formula; space group; system; functional; remark; result
tetragonal CsRbRuCl4Br2; I-4m2; -; DFT (PBEsol); -; net spin moment 0.22 Bohr magnetons per atom
cubic AgBC4P4; P-43m; -; DFT (PBEsol); -; "elastic stiffness constant C11 33.15 GPa; elastic stiffness constant C12 33.72 GPa; elastic stiffness constant C44 0.75 GPa; median optical transition energy 4.287 eV"
Ta5Nb5Mn2; Pmmm; -; OFR2; doubtful: it includes the strain energy of another functional's geometry; E_form -0.01 eV atom⁻¹
tetragonal SnSi4CGe4; I-4m2; [110], [001] shear strain component = +2.25%; r2SCAN meta-GGA; -; "average nearest-neighbor distance ⟨dNN⟩ 2.300 angstrom; shortest Sn–X distance (X in the first shell) 2.553 angstrom; distance from Sn to its farthest first-shell neighbor 2.568 angstrom"
Mn2Cu3CoO6; C2/m; -; r2SCAN meta-GGA; -; highest spin moment of any atom 3.820 Bohr magnetons
tetragonal sodium indate (NaInO2); I-42d; -; PET-OMat-S (machine-learned potential); doubtful: it relaxed to a cell whose proportions differ from the given one's by over 8%; volume per atom 16.5 A^3/atom
hexagonal ordered In0.25Al0.75S; P6_3mc; +2% (0001) biaxial strain; HSE06+D3; -; calculated energy gap 2.11 eV
rhombohedral SrVF6; R-3m; -; ωB97X; -; net spin moment 0.12 Bohr magnetons per atom